With GGA-PBE, we obtain for a neutral Nb vacancy (15-fold site) in pentaniobium trisilicide (Nb5Si3) (P63/mcm) (32 atoms/cell) (remark: doubtful: the result may have an error that comes from the set-up or the analysis) a mean outward shift of the defect site's first shell of neighbours of 0.003 Å.
With GGA-PBEsol, we obtain for neutral Co on the Fe site in FeCoB (Ima2) (+1.5% biaxial strain in the (001) plane ({100} in the parent tetragonal cell), 24-atom supercell) a mean outward shift of the defect site's first shell of neighbours of -0.002 Å and a largest shift of a host atom of 0.018 Å.